An O atom (bonded to 1 In, 1 Ga and 1 Zn; to 1 In, 1 Ga and 2 Zn without the defect; 2.36 Å from the defect) at an O vacancy holding two H (charge 0; as two H on metals; the missing O was bonded to 1 In, 1 Ga and 2 Zn; nearest metals Ga at 1.9 Å, Zn at 2.2 Å, In at 2.4 Å, Zn at 2.5 Å and Ga at 3.5 Å) in amorphous InGaZnO4 (cooled at 3 K/ps) was studied in r2SCAN (remark: not checked against measurements; a learned potential made the glass; with the core hole its sign may differ), where its initial-state oxygen 1s core-electron binding energy minus its mean value in the film without defects equals -0.70 eV and its initial-state oxygen 1s core-electron binding energy minus that of the same atom without the defect equals 0.21 eV.

An O atom (bonded to 4 In; 2.63 Å from the defect) at an O vacancy holding one H (charge +1; as H on metal; the missing O was bonded to 3 In and 1 Zn; nearest metals In at 1.9 Å, In at 2.2 Å, In at 2.3 Å, Ga at 3.5 Å and Zn at 3.5 Å) in amorphous phase of In-Ga-Zn-O with 2:1:1 cation stoichiometry was studied in r2SCAN (remark: not checked against measurements; a learned potential made the glass; includes a lasting rearrangement of the glass; without the cell's charged background, about 0.2 eV higher per unit of positive charge; with the core hole its sign may differ), where its initial-state oxygen 1s core-electron binding energy minus its mean value in the film without defects equals 0.20 eV and its initial-state oxygen 1s core-electron binding energy minus that of the same atom without the defect equals 0.34 eV.

An O atom (bonded to 3 Ga; 2.08 Å from the defect) at interstitial H (charge -1; as a hydroxyl; nearest metals Ga at 2.6 Å, Zn at 2.7 Å, Ga at 3.1 Å, Ga at 3.2 Å and Ga at 3.3 Å) in amorphous gallium-zinc oxide (5:1 Ga:Zn) was studied in r2SCAN (remark: not checked against measurements; a learned potential made the glass; metals trap two of the electrons, and in HSE06 such forms are almost never as stable as charge +1; includes a lasting rearrangement of the glass; without the cell's charged background, about 0.2 eV higher per unit of positive charge; with the core hole its sign may differ), where its initial-state oxygen 1s core-electron binding energy minus its mean value in the film without defects equals 0.26 eV and its initial-state oxygen 1s core-electron binding energy minus that of the same atom without the defect equals 0.05 eV.

Within r2SCAN, an O atom (bonded to 3 In and 1 Zn; 3.46 Å from the defect) at interstitial H (charge -1; as H on metal; nearest metals In at 1.8 Å, Ga at 1.9 Å, Zn at 3.3 Å, In at 3.4 Å and In at 3.4 Å) in amorphous phase of In-Ga-Zn-O with 2:2:1 cation stoichiometry (remark: not checked against measurements; a learned potential made the glass; usually not the lowest form at this charge; includes a lasting rearrangement of the glass; without the cell's charged background, about 0.2 eV higher per unit of positive charge; with the core hole its sign may differ) is found to have an initial-state oxygen 1s core-electron binding energy minus its mean value in the film without defects of 0.22 eV and an initial-state oxygen 1s core-electron binding energy minus that of the same atom without the defect of 0.16 eV.

An O atom (bonded to 3 Ga; to 2 Ga and 1 Zn without the defect; 2.36 Å from the defect) at interstitial H (charge -1; as a hydroxyl; nearest metals Ga at 2.3 Å, In at 2.4 Å, Ga at 2.6 Å, Zn at 2.6 Å and In at 2.6 Å) in amorphous In-Ga-Zn oxide (In:Ga:Zn = 1:2:1) was studied in r2SCAN (remark: not checked against measurements; a learned potential made the glass; metals trap two of the electrons, and in HSE06 such forms are almost never as stable as charge +1; includes a lasting rearrangement of the glass; without the cell's charged background, about 0.2 eV higher per unit of positive charge; with the core hole its sign may differ), where its initial-state oxygen 1s core-electron binding energy minus its mean value in the film without defects equals -0.50 eV and its initial-state oxygen 1s core-electron binding energy minus that of the same atom without the defect equals -0.63 eV.

Within r2SCAN, an O atom (bonded to 2 In and 1 Zn; 2.49 Å from the defect) at an O vacancy (charge +2; the missing O was bonded to 2 In and 2 Zn; nearest metals In at 2.2 Å, Zn at 2.3 Å, Zn at 2.4 Å, In at 2.6 Å and Zn at 3.4 Å) in amorphous In-Zn oxide (In:Zn = 1:2) (remark: not checked against measurements; a learned potential made the glass; includes a lasting rearrangement of the glass; without the cell's charged background, about 0.2 eV higher per unit of positive charge; with the core hole its sign may differ) is found to have an initial-state oxygen 1s core-electron binding energy minus its mean value in the film without defects of 0.06 eV and an initial-state oxygen 1s core-electron binding energy minus that of the same atom without the defect of 0.68 eV.

Within r2SCAN, an O atom (bonded to 1 In, 1 Ga and 1 Zn; 3.22 Å from the defect) at interstitial H (charge +1; as a hydroxyl; nearest metals Zn at 2.5 Å, Zn at 2.5 Å, In at 2.6 Å, Zn at 2.7 Å and In at 2.7 Å) in amorphous phase of In-Ga-Zn-O with 1:1:4 cation stoichiometry (remark: not checked against measurements; a learned potential made the glass; includes a lasting rearrangement of the glass; without the cell's charged background, about 0.2 eV higher per unit of positive charge; with the core hole its sign may differ) is found to have an initial-state oxygen 1s core-electron binding energy minus its mean value in the film without defects of 0.15 eV and an initial-state oxygen 1s core-electron binding energy minus that of the same atom without the defect of 0.11 eV.

An O atom (bonded to 3 Ga; to 1 In and 2 Ga without the defect; 3.38 Å from the defect) at interstitial H (charge -1; as a hydroxyl; nearest metals Zn at 2.4 Å, In at 2.7 Å, In at 2.8 Å, Ga at 2.8 Å and Ga at 3.0 Å) in amorphous phase of In-Ga-Zn-O with 1:3:2 cation stoichiometry was studied in r2SCAN (remark: not checked against measurements; a learned potential made the glass; it may ionize in a larger cell; metals trap two of the electrons, and in HSE06 such forms are almost never as stable as charge +1; without the cell's charged background, about 0.2 eV higher per unit of positive charge; with the core hole its sign may differ), where its initial-state oxygen 1s core-electron binding energy minus its mean value in the film without defects equals -0.23 eV and its initial-state oxygen 1s core-electron binding energy minus that of the same atom without the defect equals -0.23 eV.